When monoclinic IMn₂P (Cm) is calculated with PBE (remark: doubtful), the directionally averaged hole effective mass (harmonic mean) is 0.519 m₀.

We ran r²SCAN on cubic perovskite PbSnO3 (Pm-3m) (started as Pm-3m) (remark: doubtful: it includes the strain energy of another functional's geometry) and found that its heat of formation is -1.54 eV/atom.